Computed values

Compound; Space group; Case; Theory; Ionization energy [eV]
orthorhombic tellurium(VI) fluoride(210) slab; -; -; r2SCAN+rVV10; 11.1
tricalcium uranate (Ca₃UO₆); P2₁/c; (011) face; r2SCAN meta-GGA; 4.5
ordered PbZr₀.₅Ti₀.₅O₃(210) slab; Fm-3m; -; r2SCAN meta-GGA; 5.2
YbLiSb(210) slab; Pnma; -; r2SCAN+rVV10; 3.3
BiCa₂F(001) slab; P2₁/c; -; r2SCAN+rVV10; 3.5
BaGeTeO₆(2-1-12) slab; P312; -; r2SCAN meta-GGA; 6.6
MoIn₂O₆(110) slab; P4₂/mnm; -; r2SCAN+rVV10; 7.3
VO(PO4); P4/n; (001) surface; r2SCAN meta-GGA; 8.8
strontium gallate (SrGa₂O₄); Pnma; (100) face; r2SCAN meta-GGA; 3.5
Hf₂Cs₂O₅(001) slab; C2/m; -; r2SCAN meta-GGA; 4.6
Sn₂BaP₂(100) slab; P4₂mc; -; r2SCAN meta-GGA; 2.9
In₃AuO₆(111) slab; C2/m; -; r2SCAN meta-GGA; 6.3
Os₂NiSr₃O₉(01-12) slab; P-3m1; -; r2SCAN meta-GGA; 4.1
Y₂BaTe₄(100) slab; Pnma; -; r2SCAN meta-GGA; 4.5
NiNaIO₆(11-22) slab; P312; non-spin-polarized; r2SCAN meta-GGA; 5.8
dipotassium trisulfide (K₂S₃); Cmc2₁; (110) face; r2SCAN meta-GGA; 4.0
Ba₃Si₄P₆(10-1) slab; P2₁/m; -; r2SCAN+rVV10; 2.7
Ag2BeSnS4; I-42m; (110) surface; r2SCAN+rVV10; 6.0
Tl₄Rb₂O₇(21-30) slab; P-31m; -; r2SCAN+rVV10; 5.5
Zn₂PbSiN₄(010) slab; Pmn2₁; -; r2SCAN meta-GGA; 5.5
strontium metatantalate (SrTa₂O₆); Pnma; (201) face; r2SCAN meta-GGA; 6.0
CoCaN(101) slab; P4₂/mmc; -; r2SCAN meta-GGA; 2.9
disilver sulfide (Ag₂S); P2₁2₁2₁; (101) face; r2SCAN meta-GGA; 5.6
CuLaBaTe₃(130) slab; Cmcm; -; r2SCAN meta-GGA; 4.3